Computed values

HSE06+D3(BJ) gives a neutral S vacancy in Zr5S2Se8 (C2/m) (30-atom cell) a calculated maximum gap around the Fermi energy of 1.168 eV and a calculated energy gap between occupied and unoccupied states of 0.000 eV. hybrid DFT (HSE06) gives germanium on the silicon site (Ge_Si) in Ta5AlSi2 (I4/mcm, #140) (25% Ge) a density of states within about 0.4 eV of the Fermi energy of 0.210 states/eV per atom. hybrid DFT (HSE06) gives YSbS3 (P21/m, #11) a cell parameter a of 7.531 Å, a length of lattice vector b of 3.994 Å, a c lattice constant of 7.690 Å, a calculated density of 4.420 g cm⁻³, a mean nearest-neighbour distance of 2.596 Å and a β (conventional cell) of 94.73 degrees. DFT-LDA predicts that scotlandite (lead sulfite) (remark: doubtful: it includes the strain energy of another functional's geometry) has an E_f of -1.57 eV atom⁻¹. In the lab, PbSO3 (phase not stated) shows a formation enthalpy of -669.9 kJ/mol (298 K). PBEsol+DMFT predicts that Pt2Ni3 (Pm, #6) has a largest screened d-shell local moment in the paramagnetic phase of 0.470 Bohr magnetons, a maximum instantaneous local moment of a d shell of 1.061 Bohr magnetons and a mass enhancement m*/m of 2.050. v2-sregTM gives VP2O7 (P1, #1) a highest spin moment of any atom of 0.980 Bohr magnetons. DFT (PBEsol) predicts that a Pd2Cu7(11-20) slab (P-31m, #162) (9.0 Å film) has a density of states within about 0.2 eV of the Fermi energy of 0.368 states/eV per atom. hybrid DFT (HSE06) predicts that a La2Zr2O5Te2(101) slab (I4/mmm, #139) (8.1 Å film) has an ionisation energy of 3.68 eV. hybrid DFT (HSE06) gives the (10-10) surface of Ta2Co3Si (P63/mmc) (4.2 Å film) (remark: doubtful: it includes the strain energy of another functional's geometry) a surface energy per unit area of 3.20 J/m². DFT (r2SCAN) gives the (100) surface of Pd8Al2Sb (C2/m) (19.8 Å film) a surface energy per unit area of 1.66 J/m². hybrid DFT (HSE06) predicts that As substituting for Sn (site 2 of 4) in Si6CSn4Ge (P1) (1 in 12) has a density of states within about 0.4 eV of the Fermi energy of 0.109 states/eV per atom. DFT (r2SCAN) predicts that a ScHf2Zr4(0001) slab (R-3m, #166) (17.9 Å film) has a mean nearest-neighbour distance of 3.103 Å, a film thickness (nucleus to nucleus) of 15.27 Å and a shortest interatomic distance of 3.033 Å. hybrid DFT (HSE06) predicts that the (001) surface of LuSn2 (Cmcm) (6.4 Å film) (remark: doubtful: it includes the strain energy of another functional's geometry) has a surface energy per unit area of 1.04 J/m². hybrid DFT (HSE06) gives calcium on the indium site (Ca_In) in TlSe-type InGaTe2 (1 in 8) a calculated maximum gap around the Fermi energy of 0.478 eV and a calculated energy gap between occupied and unoccupied states of 0.000 eV. hybrid DFT (HSE06) gives neutral titanium on the scandium site (Ti_Sc) (site 3 of 5) in Sc12TiIn3 (P4/mmm, #123) (32-atom cell, from the pure elements) (remark: doubtful: it includes the strain energy of another functional's geometry) a formation energy of 0.68 eV. DFT (r2SCAN) gives CuIn2PSe2 (I-4m2) (remark: doubtful: the gap is so narrow that the bands may be crossed or inverted) a calculated energy band gap of 0.09 eV.